First-principles data

C₈H₂₄N₄O₂₀P₄ (P1̄, No. 2) was studied in r²SCAN+rVV10, where its 2p orbital population per C atom (occupied states) equals 2.3, its C 2p-band center vs. VBM (occupied states) equals -5.13 eV, its 1s orbital population per H atom (occupied states) equals 0.5, its H 1s-band center vs. VBM (occupied states) equals -6.00 eV, its 3p orbital population per P atom (occupied states) equals 1.2 and its P 3p-band center vs. VBM (occupied states) equals -5.67 eV. Within r²SCAN, Ca₂ZnAl₇ (P4̄m2, No. 115) is found to have a 3d orbital population per Zn atom (occupied states) of 9.9, an EF-referenced center of mass of the occupied Zn 3d partial DOS of -7.80 eV, a 3p orbital population per Al atom (occupied states) of 2.6 and an EF-referenced center of mass of the occupied Al 3p partial DOS of -3.28 eV.